Computed values

Compound	System	Functional	Remark	Result
amorphous In-Ga-Zn-O (In:Ga:Zn = 5:1:3)	Zn atom (bonded to 4 O; 3.82 Å from the defect) at an O vacancy (charge +2; the missing O was bonded to 3 In and 1 Zn; nearest metals Zn at 2.2 Å, In at 2.4 Å, In at 2.5 Å, In at 2.6 Å and In at 3.0 Å)	LAK on r²SCAN geometries	such values missed their lab check; a learned potential made the glass	⁶⁷Zn C_Q -20.3 MHz
0.25 ML O(hcp)/Ru(0001)-(2×2)	O atom (bonded to C and Hf, and to Ru of the surface) of intact adsorbed Hf(MeCp)2Me(OMe), coverage 0.57 per nm²	PBEsol ΔSCF on r²SCAN+rVV10 geometries	its lab check passed, but had no case like this; at best metastable, as a reacted form is lower	O 1s binding energy (referenced to the Fermi level, calibrated to one measured line) 530.85 eV
oxidation of the Si–H bond in the SiGe cluster model Si(GeH3)3–H by ClO⁻ in water	3 further explicit waters, etchant at 1 mol/L, an alternative to the lowest path found, one-step oxidation	ωB97M-V/SMD//B3LYP-D4	this method missed its lab check; only the oxidant's O transfer was searched, and its Cl transfer may be much faster	Δ‡G at 25 °C (greatest increase from the reactants or any preceding local minimum) 102.9 kJ mol⁻¹
Si(100)-(2×1) slab with one NH2 at the same end of every dimer in a row and one H at the opposite end	surface Si atom (bonded to N and 2 Si, and to F of the adsorbate; 1.7 Å below the adsorbate-free surface's top heavy atom) beside reacted SF6 (split into F4S (with no bond to the surface) and 2 × F (on Si)), coverage 0.85 per nm²	r²SCAN on r²SCAN+rVV10 geometries	other products may be lower	ground-state Bader charge of Si 1.50 e; QTAIM charge of Si in the presence of the core hole, including the hole's charge 0.74 e
α-cristobalite SiO2(101) slab with 4.9 single Si–OH groups per square nanometer of surface	reaction O-SiI3* + NH3 → O-SiI2(NH2)* + HI (co-reactant's ligand exchange; following O-H* + SiI4 → O-SiI3* + HI; the grafted Si is bonded to one O of the surface), 1.63 nm² cell	transition-state theory on HSE06-D3(BJ)//r²SCAN+rVV10 with a CCSD(T) cluster correction	r2SCAN+rVV10 missed its lab check on barriers	lg(k/s⁻¹) for passage over the barrier from the adsorbed state at 300 °C 9.3; lg(k/s⁻¹) for passage over the barrier from the adsorbed state at 400 °C 10.1
the gas-phase dissociative ionization e⁻ + Hf(NMe2)2(OH)2 → Hf(NMe2)(OH)2 + NMe2⁺ (rearranged) + 2 e⁻	-	PBE0-D3(BJ)//ωB97X-D3(BJ)	not checked against measurements	thermochemical reaction threshold ΔE(0 K) 9.69 eV
amorphous In-Ga-Zn-O (In:Ga:Zn = 3:2:1)	In atom (bonded to 6 O; 3.58 Å from the defect) at an O vacancy holding one H (charge -1; as H on metal; the missing O was bonded to 1 In, 2 Ga and 1 Zn; nearest metals Ga at 1.8 Å, In at 1.9 Å, Ga at 2.3 Å, Zn at 2.3 Å and Ga at 3.5 Å)	DFT (r2SCAN)	not checked against measurements; a learned potential made the glass; metals trap two of the electrons, and in HSE06 such forms are almost never as stable as charge +1; without the cell's charged background, about 0.2 eV higher per unit of positive charge; with the core hole its sign may differ	In 1s XPS binding energy shift (initial-state approximation) referenced to the mean of all In sites in the defect-free film 0.22 eV; initial-state In 1s core-level binding energy shift relative to the same atom in the defect-free structure 0.04 eV
Co on W's site beside an adatom of H in free-standing monolayer 2H-WSe2	-	r²SCAN+rVV10	such values missed their lab check	(-/2-) defect level above the top of the valence band 2.03 eV; (-/2-) defect level below the bottom of the conduction band -0.32 eV; ε(-1/-2) − E_vac -3.32 eV
CC(O)CC(CF2)O* dissociating to CCCC(CF2)O* + O* on Al/Cu-terminated η2-CuAl(001) (b < c < a)	-	RPBE//rev-vdW-DF2	not checked against measurements	ΔE of reaction with adsorbates at infinite separation -0.70 eV
fluorinated monoclinic HfO2(-111), with 18.3 F per nm²	one impact of a neutral 25 eV Br atom, incident along the normal, on a line that passes 1.14 Å from F 1.0 Å above the top and 1.30 Å from Hf 0.5 Å below the top, slab at 0 K	PBEsol on r²SCAN geometries	not checked against measurements; one trajectory, not a mean; too near zero to tell its sign	lasting change in total energy on going from the undisturbed target and free incident particle to the relaxed target plus any departed particles at rest 0.00 eV
formation of cyclo[C(CH2CH3)(Si)CHCHCHCH]* and Cl* from cyclo[C(CH2CH3)(SiCl)CHCHCHCH]* on the CoSi2(110) facet with Co/Si termination	-	harmonic transition-state theory on rev-vdW-DF2	this method missed its lab check on barriers	log10(k1/s⁻¹), forward step, T = 200 °C 8.3; log10(k1/s⁻¹), forward step, T = 300 °C 9.2; log10(k1/s⁻¹), forward step, T = 400 °C 9.9; log10(k_rev/s⁻¹) at 300 °C, per site at unit coverages 8.6
γ-InSe (R3m) doped with Br on 6.25% of the Se sites (1.1×10²¹ cm⁻³)	bulk layered crystal, periodic array of neutral dopants, site beside 3 In (in its layer's upper half, along z), at the undoped r2SCAN+rVV10 lattice, site symmetry 3m, no spin-orbit coupling	HSE06 on r²SCAN+rVV10 geometries	not checked against measurements; another form is close in energy, and other methods may prefer it; its carriers are neither clearly free nor bound	valence-band shift ΔEv relative to the undoped crystal, aligned at the host cores -0.111 eV; retained spectral weight at the valence band maximum (VBM) 96 %; Br character at the top of the valence band 1.9 %